DFT results

* hexagonal HfIrSn in P-62c, #190: GGA-PBE density 14.09 g/cm^3, energy above the lowest-energy combination of other phases -56 meV per atom, E_coh 6.33 eV per atom, DOS at E_F 0.43 per eV per atom
* Rb2MgNiBr6 in P4/mmm: r2SCAN+rVV10 density 4.33 g/cm^3, energy above the lowest-energy combination of other phases 44 meV per atom, E_coh 3.22 eV per atom